| formula | space group | functional | theoretical electronic band gap [eV] |
|---|---|---|---|
| Ti3W2Si3C | P63/mcm | r2SCAN meta-GGA | 0.00 |